First-principles data

PdPtSi2 (P21/m, no. 11), uniaxially strained by -1.2% along [001] by GGA-PBEsol → maximum distance from Pt to its first-shell neighbors 2.894 Å, mean transverse normal strain 0.446 %